{"compound": "Ba4Sb6O19", "space_group": "I23", "system": "W on Sb's site", "method": "HSE06", "remark": "further charges may be stable", "(+/0) level relative to the valence band maximum [eV]": 2.03, "(+/0) level's depth below the conduction band minimum [eV]": 0.75}
{"compound": "ordered GaAs0.75P0.25", "space_group": "P-43m", "system": "(210)-oriented surface, terminated by half a layer of As over 2 Ga, from the bulk band edges", "method": "HSE06", "VBM depth below vacuum [eV]": 5.36}
{"compound": "dittmarite-type NH4CoPO4·H2O", "system": "(100)-oriented surface, terminated by O over 2 H", "method": "r²SCAN+U+rVV10", "magnetic moment within the atomic spheres of the uppermost Co atoms [μ_B]": 2.52}
{"compound": "Sr9Cu2Zn4O14", "space_group": "C2/m", "system": "N replacing O (N_{O}), Wyckoff site 4i, x = 0.08, y = 0, z = 0.59", "method": "r²SCAN with HSE06 band edges", "photoluminescence linewidth at room temperature for recombination of a valence-band hole with the defect in charge state -1 [eV]": 0.51}